DFT results

We ran PBEsol on FeCo5 (space group P4/mmm) and found that its magnetic moment is 1.75 μB/atom.
When Li4GeO4 (space group Cmcm) is calculated with MACE-MPA-0 (machine-learned potential), the formation energy is -2.11 eV/atom.
We ran r2SCAN+D3(BJ) on BiSb3S2Se4 (space group Pm) and found that its electron effective mass is 0.20 m_e.
We ran HSE06 on a neutral S vacancy (site 2 of 4) in Cd3ZnS4 (space group Cc) (32-atom cell) and found that its computed widest gap near the Fermi level is 2.502 eV and its computed gap between filled and empty levels is 2.502 eV.
We ran LDA on Sr2AsCl (space group R-3m) and found that its electron effective mass is 0.40 m_e.
When Mn3Cu4Ge2(10-10) surface (space group P-62m) (t_film = 12.0 Å) is calculated with HSE06, the magnetic moment is 1.36 μB/atom.
When a substitutional Cl impurity at the F site (5-fold site) in Rb2CuF5 (space group P4/mmm) (1 out of 20) is calculated with PBEsol+SOC (remark: doubtful: the moment doesn't fit the electron count, so bands are partly filled on this k-mesh), the net spin moment of the cell is 3.676 μB, the largest spin moment on one atom is 0.993 μB and the largest orbital moment on one atom, in size is 0.089 μB.
We ran r2SCAN+rVV10 on a substitutional Sb impurity at the Se site in Y2CSe (space group P63/mmc) (1 out of 8) and found that its substitution energy is 3.35 eV.
When the (11-20) surface of Hf2TiNbN4 (space group R3m) (4.7 Å film) is calculated with r²SCAN, the mean distance to the nearest neighbour is 2.088 Å, the distance between the film's outermost nuclei is 3.332 Å and the shortest distance between two atoms is 1.986 Å.
We ran MACE-MPA-0 (machine-learned potential) on Rh3Co4(11-20) surface (space group R3m) (t_film = 5.2 Å) and found that its surface energy is 2.24 J/m2.
We ran r²SCAN on a substitutional Eu impurity at the Ba site in BaPt4In (space group F-43m) (1 out of 4) and found that its density of states within about 0.4 eV of the Fermi level is 0.596 states/eV per atom, its spin polarisation near the Fermi level is 42.56 %, its net spin moment of the cell is 6.66 μB and its largest spin moment on one atom is 6.706 μB.
We ran r²SCAN on a substitutional W impurity at the Ge site in Ga2GeO5 (space group Pnnm) (1 out of 4) and found that its lattice constant a is 8.134 Å, its lattice constant b is 8.431 Å, its lattice constant c is 5.886 Å, its mean distance from the doped site to its 4 nearest neighbours is 1.915 Å and its change in volume per atom is 2.660 %.